First-principles data

When Cu₃Ni₅ [Cmmm, orthorhombic] is calculated with EAM (force field), the lowest optical phonon at the zone centre (negative if imaginary) is 129.2 cm⁻¹. We ran WC on Mg₂ZnTi [P4/mmm, tetragonal] and found that its lowest optical phonon at the zone centre (negative if imaginary) is 155.9 cm⁻¹. We ran r²SCAN on AlNi₂Pt₃ [Cmmm, orthorhombic] (remark: doubtful: the result may have an error that comes from the set-up or the analysis) and found that its lowest optical phonon at the zone centre (negative if imaginary) is -397.3 cm⁻¹. We ran HSE06 on Ga₃Pd₂Gd [P6/mmm, hexagonal] and found that its lowest optical phonon at the zone centre (negative if imaginary) is 50.51 cm⁻¹. When Mn₄SiC₂As [P6̄m2, hexagonal] is calculated with LDA (remark: not the ground state; doubtful), the lowest optical phonon at the zone centre (negative if imaginary) is 78.59 cm⁻¹. When AlAuPd₂ [P4/mmm, tetragonal] is calculated with AM05, the lowest optical phonon at the zone centre (negative if imaginary) is 93.38 cm⁻¹. When ZrAl₂PbO₆ [R32, rhombohedral] is calculated with SevenNet-l3i5+D3(BJ) (machine-learned potential), the lowest optical phonon at the zone centre (negative if imaginary) is -230.4 cm⁻¹. When GaSrSiH [P3m1, trigonal] (+2.4% biaxial strain parallel to (101̄0), zero out-of-plane strain) is calculated with SOGGA, the lowest optical phonon at the zone centre (negative if imaginary) is 122.8 cm⁻¹. We ran PET-MAD-S 1.6 (machine-learned potential) on Ga₇Nb₁₀ [P3̄1m, trigonal] and found that its lowest optical phonon at the zone centre (negative if imaginary) is 74.50 cm⁻¹. We ran PBEsol on AuCuSr₄Sb₂ [P4/mmm, tetragonal] and found that its lowest optical phonon at the zone centre (negative if imaginary) is 40.06 cm⁻¹. We ran HSE06 on PdSrSb₃ [I4mm, tetragonal] and found that its lowest optical phonon at the zone centre (negative if imaginary) is 43.33 cm⁻¹. We ran rVV10 on a 2D slab of niobium(IV) sulfide (NbS₂) (in-plane uniaxial ε = +2%, ⊥ shortest lattice translation) and found that its lowest optical phonon at the zone centre (negative if imaginary) is 181.2 cm⁻¹. We ran vdW-DF2 on Fe₂NbSi [Fm3̄m, cubic] and found that its lowest optical phonon at the zone centre (negative if imaginary) is 197.9 cm⁻¹, its reflectance at 589 nm is 62.67 %, its refractive index at 589 nm is 5.854, its extinction coefficient at 589 nm is 3.968, its refractive index at 193 nm is 1.668 and its extinction coefficient at 193 nm is 2.125. When HfTi₄SiN₂ [P6̄m2, hexagonal] is calculated with PET-OMat-S (machine-learned potential), the lowest optical phonon at the zone centre (negative if imaginary) is 36.09 cm⁻¹. We ran r²SCAN on AlGaInSb₃ [Cm, monoclinic] (uniaxial [001] strain of +3%, laterally clamped) and found that its lowest optical phonon at the zone centre (negative if imaginary) is 51.01 cm⁻¹. We ran PET-OMat-S (machine-learned potential) on FeCuNaTeSe [P3m1, trigonal] and found that its lowest optical phonon at the zone centre (negative if imaginary) is 22.95 cm⁻¹.